Calculated properties

r2SCAN+rVV10 run on non-crystalline Sb–Se–S (31 at.% Sb, 56 at.% Se and 13 at.% S) (remark: a learned potential made the glass) finished: density = 4.88 g/cc
r2SCAN+rVV10 run on non-crystalline titanium tellurium oxide (Ti/(Ti+Te) = 0.43) (remark: a learned potential made the glass) finished: density = 4.902 g/cc, tensile modulus = 62.306 GPa, avg. CN of cations = 4.595, mean bond length = 1.939 angstrom, formation energy E_f = -2.034 eV per atom